Crystal; Case; Theory; Remark; ²⁹Si isotropic hyperfine coupling constant [MHz]; ²⁹Si anisotropic hyperfine parameter b (with A∥ = a + 2b) [MHz]
beta-carborundum; Fe on the Si site, 3C polytype, charge +2, spin 1, about Td symmetry, nucleus: Si with 4 C at 1.88 to 1.89 Å, 5.34 Å from the atom with the most spin, mean of 12 alike; r²SCAN on HSE06 geometries; "may be spin-contaminated; the isotropic part lacks core polarization"; -0.94; -0.11